Simulation summary

CaF₂(111) slab (space group #225), film thickness 9.4 Å by DFT (PBEsol) -> ⟨dNN⟩ 2.344 Å, separation of the film's two opposite outermost atomic planes 7.869 Å, shortest interatomic distance 2.340 Å
PdNiSi₂(010) slab (space group #31), film thickness 16.1 Å by DFT (r2SCAN) (remark: doubtful: it includes the strain energy of another functional's geometry) -> surface energy 1.82 J m⁻²
W₃S₄Se₂ (space group #8) by PBE+D3(BJ) -> formation energy per atom -0.81 eV atom⁻¹
Ni₃In₂Sb₂ (space group #12) by DFT (r2SCAN) (remark: doubtful: it includes the strain energy of another functional's geometry) -> formation energy per atom -0.20 eV atom⁻¹
PdPtSbBi (space group #156), neutral antisite Pt on the Bi sublattice, cell size N_atoms = 36 by DFT (PBE) -> average outward relaxation of the first-neighbor shell around the defect -0.117 Å, largest displacement of a host atom 0.191 Å
CuOsO₃ (space group #167) by SevenNet-0 (machine-learned potential) -> GH 34.75 GPa, polycrystalline Young's modulus (Hill) 98.68 GPa, c11 274.7 GPa, c12 208.0 GPa, c13 170.2 GPa, c33 226.6 GPa
ordered Sn₀.₂₅Si₀.₇₅S₂ (space group #5) by DFT (r2SCAN) (remark: doubtful: it includes the strain energy of another functional's geometry) -> mixing enthalpy with respect to I4̄2d SnS₂ and I4̄2d SiS₂ -4.531 meV per atom
PdAu₄(001) slab (space group #12), film thickness 18.0 Å by DFT-LDA (remark: doubtful: it includes the strain energy of another functional's geometry) -> surface energy 1.40 J m⁻²
rock salt SrS(110) slab, film thickness 16.9 Å by DFT (PBEsol) -> theoretical lowest direct band-gap energy E_dir 1.997 eV; vs measured: bulk SrS (NaCl structure, Fm-3m): smallest direct gap 4.83 eV (2 K, at X)
ordered K₀.₅Na₀.₅I (space group #166), neutral antisite K on the Na sublattice, cell size N_atoms = 28 by DFT (PBEsol) -> average outward relaxation of the first-neighbor shell around the defect 0.153 Å, largest displacement of a host atom 0.161 Å
ordered PtGe₀.₅Si₀.₅(010) slab (space group #11), film thickness 5.5 Å by DFT (PBE) -> ⟨dNN⟩ 2.424 Å, separation of the film's two opposite outermost atomic planes 3.873 Å, shortest interatomic distance 2.376 Å
cubic Rb₂SnBr₆(111) slab, film thickness 6.4 Å by DFT (PBE) -> ionization potential 6.43 eV